Calculated properties

Formula	Case	Theory	Remark	log10 of the elementary-step rate per free surface site in s⁻¹ from the gas at p = 1 Torr and T = 25 °C	log10 of the elementary-step rate per free surface site in s⁻¹ from the gas at p = 1 Torr and T = 250 °C	log10 of the elementary-step rate per free surface site in s⁻¹ from the gas at p = 1 Torr and T = 600 °C	log₁₀ of the surface reaction rate constant k (s⁻¹) from the adsorbed state at 25 °C
Si(111) surface with each topmost Si atom bonded to one H atom	etch step (*Si)3SiH + NF2(g) → (*Si)3Si• + NHF2(g) (NF2• taking H), 1.15 nm² cell	transition-state theory on HSE06-D3(BJ)//r²SCAN+rVV10 with a ωB97M-V cluster correction	r2SCAN+rVV10 missed its lab check on barriers; semilocal DFT tends to lower or remove radicals' barriers	-7.8	-3.3	-0.8	1.1